Simulation summary

Task: estimate the r²SCAN+rVV10 result for the band of the Hf-O stretch of O bonded to B and Hf (one mode per cell) at the reacting site after the step B-O-H* + HfCl4 → B-O-HfCl3* + HCl (earlier: BCl3 binds at O-H and loses Cl as HCl, then H2O replaces the grafted group's Cl with OH, releasing HCl (twice)) on α-cristobalite SiO2(101) with 4.9 single silanols per nm² (1.6 nm² cell) (remark: such values missed their lab check in r2SCAN+rVV10; the product may have lower forms; less sure, as it couples to atoms that were held).
Answer: harmonic wavenumber 622 cm-1

Task: estimate the rev-vdW-DF2 result for N2 adsorbed on Al/Ru-terminated RuAl(110) (remark: this method missed its lab check).
Answer: adsorption energy (negative if bound) -0.93 eV and formation energy (against NH3(g) and H2(g)) 0.76 eV

Task: estimate the BEEF-vdW on rescaled rev-vdW-DF2 geometries result for Sb_Ti in TiSi(210) (Si/Ti-terminated, site depth 0.8 Å) (axes b < c < a, Sb relaxes off the site) (remark: the same calculation in rev-vdW-DF2 missed its lab check on pure metals).
Answer: substitution energy (Sb taken from gaseous SbH3 minus 3/2 H2, Ti returned to solid Ti) 0.95 eV and segregation energy (from the like site 5.1 Å deep, negative if this site is favored) -2.72 eV

Task: estimate the DD-PBE0 on HSE06 geometries result for C on O's site next to C on O's site in monoclinic ZrO2 [P21/c] (charge -1, spin 1/2, on the O site with 4 Zr at a mean 2.21 Å and the O site with 3 Zr at a mean 2.09 Å, about C1 symmetry, nucleus: C with 1 C at 1.44 Å and 4 Zr at 2.14 to 2.41 Å, part of the defect, 1.44 Å from the atom with the most spin) (remark: this charge is never the stable one).
Answer: isotropic ¹³C hyperfine coupling a -5.52 MHz, axial ¹³C hyperfine coupling b (A∥ = a + 2b) 15.1 MHz and net spin on the atom (in its Voronoi cell) 0.190 electrons